Calculated properties

Calculations on ordered Mg₀.₂Zn₀.₈O (I4/m) with SevenNet-l3i5 (machine-learned potential) yield a bulk modulus K of 166 GPa.